Calculated properties

With r2SCAN, we obtain for zirconium nitride (space group Fm-3m) (in tension along [110], other stresses relaxed) a length of the most stretched Zr–N bond at 0% tensile strain of 2.293 Å, a length of the most stretched Zr–N bond at 1% tensile strain of 2.300 Å, a length of the most stretched Zr–N bond at 2.5% tensile strain of 2.311 Å, a length of the most stretched Zr–N bond at 5% tensile strain of 2.330 Å, a length of the most stretched Zr–N bond at 7.5% tensile strain of 2.352 Å and a length of the most stretched Zr–N bond at 10% tensile strain of 2.376 Å.